First-principles data

Compound  Symmetry  System  Method  Remark  Result
Sn5Si3  P-43m  -  r2SCAN+rVV10  doubtful: it includes the strain energy of another functional's geometry  ΔH$_{f}$ 0.14 eV/atom
orthorhombic indium monoiodide  No. 63  (001)-oriented surface, 4.7 Å film  DFT-LDA  -  E$_{vac}$ − E$_{CBM}$ 3.62 eV
orthorhombic PdNiGe$_{2}$  No. 31  (100)-oriented surface, 3.5 Å film  GGA-PBEsol  -  average DOS within approximately ±0.2 eV of the Fermi level 0.656 states/eV per atom
trigonal Cd$_{3}$MgZn$_{2}$S$_{4}$Se$_{2}$  No. 156  -  DFT-LDA  -  electron effective mass 0.12 m0
trigonal Mo$_{2}$SSe$_{3}$  No. 156  neutral Se-on-S antisite defect ($\mathrm{Se_{S}}$), 24-atom cell  PBE+D3(BJ)  -  mean outward NN displacement Δr around the defect 0.027 angstrom; largest host-atom relaxation distance 0.027 angstrom
CaPbB4C4  I422, tetragonal  -  GGA-PBE  -  a 5.381 angstrom; unit cell dimension c 8.089 angstrom; crystallographic density D$_{x}$ 4.801 g/cm3; mean nearest-neighbour (NN) spacing 1.805 angstrom; minimum interatomic distance 1.540 angstrom
GeSiO4  I-4  under -2% of biaxial strain in the (001) plane  GGA-PBEsol  -  a 4.874 angstrom; unit cell dimension c 7.565 angstrom
tetragonal LaSi$_{2}$NbO$_{8}$  No. 119  -  MACE-MPA-0 (machine-learned potential)  -  volume per atom 12.3 Å³ per atom
orthorhombic CrWB$_{2}$  No. 38  -  DFT-LDA  -  a 2.971 angstrom; unit-cell parameter b 3.026 angstrom; unit cell dimension c 8.101 angstrom; crystallographic density D$_{x}$ 11.74 g/cm3; mean nearest-neighbour (NN) spacing 2.008 angstrom; minimum interatomic distance 1.788 angstrom
rhombohedral GaAlNP  No. 160  (11$\bar{2}$0)-oriented surface, 8.7 Å film  PBE+D3(BJ)  doubtful: it includes the strain energy of another functional's geometry  surface formation energy 0.59 J m⁻²
monoclinic magnesium metasilicate  No. 12  (100)-oriented surface, 18.5 Å film  SevenNet-l3i5 (machine-learned potential)  -  surface formation energy 0.14 J m⁻²
HfZrTiGeO8  I-4  -  DFT-LDA  doubtful: it includes the strain energy of another functional's geometry  enthalpy of mixing ΔH$_{mix}$ from the I$\bar{4}$ end members HfZrGe$_{2}$O$_{8}$ and HfZrTi$_{2}$O$_{8}$ -9.336 meV/atom
LiAg  P3m1  neutral Ag vacancy (site 1 of 2), 36-atom cell  BLYP  -  average DOS within approximately ±0.4 eV of the Fermi level 0.341 states/eV per atom
Hf$_{2}$Sn$_{2}$Se$_{3}$STe$_{4}$  -  two-dimensional (2D) nanosheet  GGA-PBEsol  -  work function 5.57 eV
tetragonal Ag$_{2}$GaAlSe$_{4}$  No. 82  neutral missing Ag atom ($\mathrm{V_{Ag}}$) (site 2 of 2), 32-atom cell, from the pure elements  GGA-PBEsol  -  ΔE$_{f}$ 0.77 eV
TiMoS3Se  P3m1  Cl substituting for S (site 3 of 3), 1 in 12  PBE+D3(BJ)  doubtful  average DOS within approximately ±0.4 eV of the Fermi level 0.340 states/eV per atom